DFT results

LDA run on Sr3SSe2 (P-3m1), (11-20) face, film 10.8 angstroms in thickness (remark: doubtful: it includes the strain energy of another functional's geometry) finished: surface energy = 0.98 J/m2